Computed values

Hf3Ge2 (P4/mbm), (101) surface, 8.1 Å film
functional: r²SCAN
mean nearest-neighbour distance: 2.687 Å
film thickness (nucleus to nucleus): 7.486 Å
min. internuclear distance: 2.552 Å

Mn6ZnGeN2 (P4/mmm, No. 123), Co incorporated on the Zn sublattice, 1 of 4 replaced
functional: PBEsol
energy of substitution: 1.0 eV